{"formula": "tetragonal B₂AlAs₃", "sg": "I4̄m2", "xc": "PBEsol", "elastic constant C13 [GPa]": 66.42, "elastic constant C33 [GPa]": 213.0, "elastic constant C44 [GPa]": 83.19, "ν (Hill average)": 0.220, "hardness (Vickers, empirical estimate) [GPa]": 11.34, "longitudinal wave velocity of the polycrystalline aggregate [km s⁻¹]": 6.743}